Computed values

Crystal & Symmetry & Method & Remark & ΔE relative to the I-4 ordered structure (100% unlike pairs) [meV per atom] \\
\hline
KGaSiS4 & C2, #5 & rSCAN & doubtful: it includes the strain energy of another functional's geometry & 31.78 \\
LiBGeS4 & C2, #5 & SCAN & doubtful: it includes the strain energy of another functional's geometry & 144.6 \\
PbCuAsS4 & C2, #5 & BEEF-vdW & doubtful: it includes the strain energy of another functional's geometry & 19.05 \\